Na2Si2O5 [Aem2] was studied in AFQMC on the volume (against r2SCAN), where its relative AFQMC correction to the equilibrium volume equals 0.4 %.